Computed values

At the DFT-r2SCAN level, the Σ25 (430)[001] symmetric tilt grain boundary in diamond-cubic Ge (remark: may depend on the cell's size) shows a r_min(Ge–Ge) of 2.39 Å.